gaseous CH2=C=O, name: ketene by r2SCAN-D4//ωB97X-D3(BJ) (remark: not checked against measurements; the ion is at best metastable) -> E(neutral) − E(anion) at the anion's equilibrium geometry 1.10 eV
gaseous P(NMe2), name: (dimethylamido)phosphorus by CCSD(T)//ωB97X-D3(BJ) (remark: not checked against measurements) -> E(neutral) − E(anion) at the anion's equilibrium geometry 0.77 eV
gaseous W(OMe)2, name: dimethoxotungsten by CCSD(T)//ωB97X-D3(BJ) (remark: not checked against measurements; the ion is at best metastable) -> E(neutral) − E(anion) at the anion's equilibrium geometry 0.93 eV
gaseous RuH2F, name: fluorodihydridoruthenium by B2GP-PLYP-D3(BJ)//ωB97X-D3(BJ) (remark: not checked against measurements) -> E(neutral) − E(anion) at the anion's equilibrium geometry 2.08 eV
gaseous BCl3(PMe3), name: trichloro(trimethylphosphine)boron by PBE0-D3(BJ)//ωB97X-D3(BJ) (remark: not checked against measurements; the ion is at best metastable) -> vertical detachment energy of the anion (weakly bound fragments) 2.02 eV
gaseous RhCp(C2Me2)(CO), name: (2-butyne)(carbonyl)(cyclopentadienyl)rhodium by ωB97M-V//ωB97X-D3(BJ) (remark: not checked against measurements; spin-contaminated) -> vertical detachment energy of the rearranged negative ion 2.44 eV
gaseous Ni(CO)3(PMe3), name: tricarbonyl(trimethylphosphine)nickel by ωB97M-V//ωB97X-D3(BJ) (remark: not checked against measurements; the double hybrid and the other functionals disagree; the ion is at best metastable) -> E(neutral) − E(anion) at the anion's equilibrium geometry 0.35 eV
gaseous VS2, name: vanadium disulfide by PBE0-D3(BJ)//ωB97X-D3(BJ) (remark: not checked against measurements; not a one-electron transition, so may not be a spectrum's first strong band) -> E(neutral) − E(anion) at the anion's equilibrium geometry 3.00 eV
gaseous GaMe3(OH2), name: aquatrimethylgallium by B2GP-PLYP-D3(BJ)//ωB97X-D3(BJ) (remark: not checked against measurements; the ion is at best metastable) -> vertical detachment energy of the anion (weakly bound fragments) 1.06 eV
gaseous TiF(NH3), name: amminefluorotitanium by PBE0-D3(BJ)//ωB97X-D3(BJ) (remark: not checked against measurements) -> E(neutral) − E(anion) at the anion's equilibrium geometry 0.50 eV
gaseous MnI(CO)3, name: tricarbonyliodomanganese by B2GP-PLYP-D3(BJ)//ωB97X-D3(BJ) (remark: not checked against measurements; spin-contaminated; probably a little low, as the bonds to iodine come out too short) -> E(neutral) − E(anion) at the anion's equilibrium geometry 1.82 eV
gaseous Mo(PF3)2, name: bis(trifluorophosphine)molybdenum by r2SCAN-D4//ωB97X-D3(BJ) (remark: not checked against measurements) -> E(neutral) − E(anion) at the anion's equilibrium geometry 2.08 eV
gaseous RuFCl3, name: trichlorofluororuthenium by B2GP-PLYP-D3(BJ)//ωB97X-D3(BJ) (remark: not checked against measurements) -> E(neutral) − E(anion) at the anion's equilibrium geometry 4.65 eV
gaseous Ir(OMe)2, name: dimethoxoiridium by CCSD(T)//ωB97X-D3(BJ) (remark: not checked against measurements) -> E(neutral) − E(anion) at the anion's equilibrium geometry 2.15 eV
gaseous OsCl3, name: osmium trichloride by CCSD(T)//ωB97X-D3(BJ) (remark: not checked against measurements; includes a large, rough spin-orbit shift) -> E(neutral) − E(anion) at the anion's equilibrium geometry 3.14 eV
gaseous BH3(OMe2), name: (dimethyl ether)trihydridoboron by PBE0-D3(BJ)//ωB97X-D3(BJ) (remark: not checked against measurements; the ion is at best metastable) -> vertical detachment energy of the anion (weakly bound fragments) 0.41 eV
gaseous In(NMe3), name: (trimethylamine)indium by CCSD(T)//ωB97X-D3(BJ) (remark: not checked against measurements; more diffuse functions might bind the anion more; the ion is at best metastable) -> E(neutral) − E(anion) at the anion's equilibrium geometry 0.07 eV
gaseous OsS2, name: osmium disulfide by B2GP-PLYP-D3(BJ)//ωB97X-D3(BJ) (remark: not checked against measurements; not a one-electron transition, so may not be a spectrum's first strong band) -> E(neutral) − E(anion) at the anion's equilibrium geometry 3.14 eV
gaseous SiHF2Cl, name: chlorodifluorosilane by PBE0-D3(BJ)//ωB97X-D3(BJ) (remark: not checked against measurements; the ion is at best metastable) -> E(neutral) − E(anion) at the anion's equilibrium geometry 2.46 eV
gaseous GaH(NH3), name: amminehydridogallium by PBE0-D3(BJ)//ωB97X-D3(BJ) (remark: not checked against measurements; the ion is at best metastable) -> vertical detachment energy of the anion (weakly bound fragments) 0.35 eV
gaseous Hf(SH), name: (sulfanyl)hafnium by B2GP-PLYP-D3(BJ)//ωB97X-D3(BJ) (remark: not checked against measurements) -> vertical detachment energy of the rearranged negative ion 1.83 eV
gaseous AlH(NMe3), name: hydrido(trimethylamine)aluminium by PBE0-D3(BJ)//ωB97X-D3(BJ) (remark: not checked against measurements; more diffuse functions might bind the anion more; the ion is at best metastable) -> vertical detachment energy of the anion (weakly bound fragments) 0.39 eV
gaseous RuCl(CO), name: carbonylchlororuthenium by CCSD(T)//ωB97X-D3(BJ) (remark: not checked against measurements) -> E(neutral) − E(anion) at the anion's equilibrium geometry 2.71 eV
gaseous SnMe3(OCH2CF3), name: trimethyl(2,2,2-trifluoroethoxo)tin by r2SCAN-D4//ωB97X-D3(BJ) (remark: not checked against measurements; the ion is at best metastable) -> E(neutral) − E(anion) at the anion's equilibrium geometry 1.81 eV